Simulation summary

Formula, Symmetry, System, Functional, "Lattice thermal conductivity (κxx + κyy + κzz)/3 at 100 K (r2SCAN, BTE) [W/m-K]", "Lattice thermal conductivity along the least conductive direction at 100 K (BTE, r2SCAN) [W/m-K]", "Lattice thermal conductivity anisotropy ratio κ_max/κ_min at 100 K (BTE, r2SCAN)", Average relative linewidth ⟨Γ/ω⟩ at 100 K from the r2SCAN phonon Boltzmann equation [%], r2SCAN BTE coherent share of κ_lat at 100 K [%]
K4Sr28Sn11Bi28, P23, temperature: 100, Boltzmann equation in r2SCAN+rVV10, 0.61, 0.61, 1.00, 1.33, 19.15
monoclinic Zn₃Hg₃Cs₄Ge₂Se₁₂, C2, temperature: 100, Boltzmann equation in r2SCAN, 0.57, 0.41, 1.74, 1.68, 16.47